BH<sub>3</sub> adsorbed on the Mo(110) surface with 2.3 preadsorbed Cp ligands per nm², supercell area of 1.75 nm²; rev-vdW-DF2 (remark: this method missed its lab check on clean surfaces); adsorption energy E<sub>ads</sub> (negative = bound) -3.16 eV